Computed values

Q: What does DFT-r2SCAN give for AlCo [#221] ([221] tensile deformation with full transverse and shear relaxation) (remark: run without spin, though a magnetic state lies lower at the highest stress)?
A: The true tensile stress σ at ε = 1% is 3.60 GPa, the true tensile stress σ at ε = 2.5% is 8.57 GPa, the true tensile stress σ at ε = 5% is 15.7 GPa, the true tensile stress σ at ε = 7.5% is 21.4 GPa, the true tensile stress σ at ε = 10% is 25.8 GPa and the true tensile stress σ at ε = 12.5% is 29.1 GPa.

Task: estimate the RPBE result for PtAl2 [Fm-3m] (fluorite-type structure, under a constant hydrostatic tension of 2 GPa, in tension along [111], other stresses relaxed, stress and strain counted from the hydrostatic state) (remark: past the first instability in r2SCAN).
Answer: true tensile stress σ at ε = 32.5% 13.3 GPa and true tensile stress σ at ε = 35% 13.0 GPa

Q: What does DFT-PBEsol give for a periodically ordered alloy containing 1 Si_In per 8 In lattice sites in InP [#216] (charge-neutral In7SiP8 cell with F-43m symmetry, under [111] uniaxial tensile stress, remaining stresses zero)?
A: The true tensile stress σ at ε = 1% is 0.70 GPa, the true tensile stress σ at ε = 2.5% is 1.84 GPa, the true tensile stress σ at ε = 5% is 4.00 GPa, the true tensile stress σ at ε = 7.5% is 6.15 GPa, the true tensile stress σ at ε = 10% is 8.15 GPa and the true tensile stress σ at ε = 12.5% is 9.86 GPa.

Task: estimate the DFT-PBEsol result for AlNi [#221] ([210] tensile deformation with full transverse and shear relaxation).
Answer: true tensile stress σ at ε = 15% 12.6 GPa, true tensile stress σ at ε = 17.5% 14.1 GPa, true tensile stress σ at ε = 20% 15.4 GPa, true tensile stress σ at ε = 22.5% 17.3 GPa, true tensile stress σ at ε = 25% 19.0 GPa and true tensile stress σ at ε = 27.5% 20.9 GPa

Q: What does RPBE give for AlCTi2 [#194] (MAX phase, uniaxial tension along [2-1-10], all other stress components relaxed)?
A: The true tensile stress σ at ε = 1% is 2.64 GPa, the true tensile stress σ at ε = 2.5% is 6.33 GPa, the true tensile stress σ at ε = 5% is 11.8 GPa, the true tensile stress σ at ε = 7.5% is 16.6 GPa, the true tensile stress σ at ε = 10% is 20.6 GPa and the true tensile stress σ at ε = 12.5% is 24.0 GPa.

Task: estimate the DFT-r2SCAN result for Al3Nb [#139] (D0₂₂, ideal tension in [100], relaxed transverse and shear stresses) (remark: past the first instability in r2SCAN).
Answer: true tensile stress σ at ε = 15% 24.8 GPa, true tensile stress σ at ε = 15.7% 24.8 GPa, true tensile stress σ at ε = 16.2% 24.6 GPa, true tensile stress σ at ε = 16.9% 23.9 GPa and true tensile stress σ at ε = 17.5% 21.3 GPa

Q: What does RPBE give for NiSi2 [#225] (cubic fluorite phase, [100] tensile loading, zero lateral and shear stresses) (remark: past the first instability in r2SCAN)?
A: The true tensile stress σ at ε = 70% is 25.9 GPa.

Q: What does DFT-r2SCAN give for Au [#225] ([100] tensile deformation with full transverse and shear relaxation) (remark: past the first instability in r2SCAN)?
A: The true tensile stress σ at ε = 7.5% is 3.53 GPa.